First-principles data

optB88-vdW//r2SCAN+rVV10 predicts that the reaction C4H10O3P* + H2 → BuPO3H2 + H* at a full inhibitor layer of butylphosphonic acid (bound by BuPO3H2 → PC4H10O3* + ½ H2; 5.9 per nm²) on Mo(110) (clean surface) (1.54 nm² cell) (remark: r2SCAN+rVV10 missed its lab check on layers' densities and losses; other bonds change too) has a ΔE_rxn (separated reactants → adsorbed products) of 1.22 eV, an E(separated products) − E(separated reactants) of 1.12 eV and an energy required to desorb the gaseous product of -0.10 eV.
r2SCAN+rVV10 gives H2 adsorbed on a full inhibitor layer of 1-octanethiol (bound by OctSH + OH* → C8H17S* + H2O; 4.5 per nm²) on a-Al2O3 with an OH site density of 7.2 sites/nm² (1.11 nm² cell) (remark: one patch of a glass that a learned potential made; the slab has a lower form) a change in surface dipole moment per simulation cell upon adsorption (positive when its positive end faces outward) of -0.01 e Å, a ZPE correction to E_ads of 0.09 eV and a harmonic ΔS of adsorption at 250 °C and 1 bar of -95 J/(mol K).
transition-state theory on r2SCAN+rVV10 predicts that H2 adsorbed on Cu2O(100) with 5.6 bridging OH per nm² (a model of copper's native oxide), carrying the product of CoCp(CO)2 → C7H4CoO2* + H* (by C-H scission) (1.43 nm² cell, gas at 10 Pa) (remark: not checked against measurements; the precursor's own reaction is doubtful) has a common logarithm of the fraction of sites occupied by the intact molecule at equilibrium at 250 °C, disregarding reactions of -7.9.
transition-state theory on rev-vdW-DF2//r2SCAN+rVV10 gives the reaction HfCl4 → HfCl3* + Cl* at a full inhibitor layer of CF3C2H4SH (bound by CF3C2H4SH → C3H4SF3* + ½ H2; 5.7 per nm²), less one molecule per cell, on Ru(0001) (clean surface) (1.57 nm² cell, gas at 10 Pa) (remark: not checked against measurements; from a constrained structure, not a true saddle; the inhibitors move aside, over an unknown barrier; the reference layer relaxed to a lower form; the top may be a constrained point on the way into the layer; with estimated vibrations) a lg(k/s⁻¹) for the reaction starting from the adsorbed state, 250 °C of 1.3.
r2SCAN+rVV10 predicts that tetrakis(dimethylamido)hafnium adsorbed on a full inhibitor layer of octylphosphonic acid (bound by OctPO3H2 + OH* → PC8H17O3* + H* + H2O; 5.0 per nm²), less one molecule per cell, on a-HfO2 with an OH site density of 6.7 sites/nm² (1.19 nm² cell) (remark: one patch of a glass that a learned potential made; the reference layer relaxed to a lower form) has a closest-contact distance r_min from adsorbate H to inhibitor H of 2.27 Å, a z-position of the precursor Hf relative to the top heavy atom of the undisturbed layer of 0.4 Å and a net Bader charge of the adsorbed molecule of 0.01 e.
rev-vdW-DF2//r2SCAN+rVV10 gives the reaction Ru(PhEt)(Et-chd) → Ru(Et-chd)* + PhEt* (Ru(PhEt)(Et-chd) = (1-ethyl-1,4-cyclohexadiene)(ethylbenzene)ruthenium) on bare Co(0001) (1.47 nm² cell) (remark: r2SCAN+rVV10 missed its lab check on barriers; from a constrained structure, not a true saddle; the adsorbed molecule has a nearly broken bond) a reaction barrier from the adsorbed state of 0.29 eV.
transition-state theory on HSE06-D3(BJ)//r2SCAN+rVV10 predicts that tricarbonyl(2,3-dimethylbutadiene)ruthenium adsorbed on H-covered Si0.5Ge0.5(100)-(2×1) in which both atoms of every dimer carry one H each (1.22 nm² cell, gas at 10 Pa) (remark: not checked against measurements; one random arrangement of the alloy) has a common logarithm of the fraction of sites occupied by the intact molecule at equilibrium at 250 °C, disregarding reactions of -8.0.
transition-state theory on optB88-vdW//r2SCAN+rVV10 predicts that the reaction [C4H9S]* + Ru(EtCp)(NC4H4) → EtCp* + [C4H9S]Ru(NC4H4) (Ru(EtCp)(NC4H4) = (ethylcyclopentadienyl)(pyrrolyl)ruthenium) at a full inhibitor layer of butanethiol (bound by BuSH → C4H9S* + ½ H2; 5.6 per nm²) on bare TiN(100) (1.78 nm² cell, gas at 10 Pa) (remark: not checked against measurements; from a constrained structure, not a true saddle; its electronic state is in doubt; the final products' energy is unknown; the reference layer relaxed to a lower form; with estimated vibrations) has a log10 of the net rate per site in s⁻¹ at 150 °C, ignoring competing reactions of -96.6, a log10 of the net rate per site in s⁻¹ at 250 °C, ignoring competing reactions of -78.3 and a log10 of the net rate per site in s⁻¹ at 350 °C, ignoring competing reactions of -65.9.
transition-state theory on optB88-vdW//r2SCAN+rVV10 gives the reaction Ru(tmm)(CO)3 → Ru(tmm)(CO)2* + CO (Ru(tmm)(CO)3 = tricarbonyl(trimethylenemethane)ruthenium) at a full inhibitor layer of butanethiol (bound by BuSH + OH* → C4H9S* + H2O; 5.7 per nm²) on wurtzite CoO(0001) with 5.7 bridging OH per nm² (a model of native cobalt oxide) (1.40 nm² cell, gas at 10 Pa) (remark: not checked against measurements; a structure isn't fully relaxed; from a constrained structure, not a true saddle; this method nearly closes the oxide's gap; with estimated vibrations) a lg(k/s⁻¹) for the reaction starting from the adsorbed state, 250 °C of -60.6.
transition-state theory on rev-vdW-DF2//r2SCAN+rVV10 gives bis(cyclopentadienyl)dimethylhafnium adsorbed on a full inhibitor layer of butanethiol (bound by BuSH → C4H9S* + ½ H2; 6.1 per nm²) on bare W(110) (1.48 nm² cell, gas at 10 Pa) (remark: not checked against measurements; with estimated vibrations) a common logarithm of the fraction of sites occupied by the intact molecule at equilibrium at 250 °C, disregarding reactions of -11.0.
optB88-vdW//r2SCAN+rVV10 predicts that the reaction N-H* + Ru(EtCp)2 → N-Ru(EtCp)* + EtCpH (Ru(EtCp)2 = bis(ethylcyclopentadienyl)ruthenium) at a full inhibitor layer of pinacolborane (bound by HBpin + H* → BC6H12O2* + H2; 1.7 per nm²) on a-Si3N4 slab terminated by NH2 (4.3 nm⁻²) and NH (4.3 nm⁻²) (1.16 nm² cell) (remark: not checked against measurements; its edge-sharing tetrahedra may be unusually reactive; one patch of a glass that a learned potential made; the slab has a lower form) has a ΔE_TS (vs. separated reactants) of 1.48 eV, a reaction barrier from the adsorbed state of 2.46 eV, an inhibitor-induced shift in transition-state energy (inhibited minus uninhibited surface, each at its best site) of 0.18 eV, a ΔE_rxn (separated reactants → adsorbed products) of 0.99 eV and an E(separated products) − E(separated reactants) of 2.21 eV.
transition-state theory on rev-vdW-DF2//r2SCAN+rVV10 (no better than guessing on published processes) predicts that the initial uptake of (benzene)(1,3-cyclohexadiene)ruthenium with no inhibitor on TiN(111) bearing a full monolayer of O on the next N sites, one third of them capped with H, vs. amorphous SiO2 at 4.1 OH/nm² (precursor at 10 Pa) (remark: this method missed its lab check on sticking probabilities; first steps on ideal surfaces, not a film's selectivity; one patch of a glass that a learned potential made; the limits are for a further step that takes 1 s or no time; the slab has a lower form; this approach missed its lab check on selectivity; uptake on SiO2 may be too low; uptake on oxidised TiN may be too low) has a log₁₀ of uptake rate on oxidized TiN over SiO2 (lower limit, 150 °C) of -13.9, a log₁₀ of uptake rate on oxidized TiN over SiO2 (lower limit, 250 °C) of -13.7, a log₁₀ of uptake rate on oxidized TiN over SiO2 (lower limit, 350 °C) of -13.6, an upper estimate of the log10 relative uptake rate, surface-oxidized TiN versus SiO2, at 150 °C of -7.8, an upper estimate of the log10 relative uptake rate, surface-oxidized TiN versus SiO2, at 250 °C of -3.5 and an upper estimate of the log10 relative uptake rate, surface-oxidized TiN versus SiO2, at 350 °C of -0.5.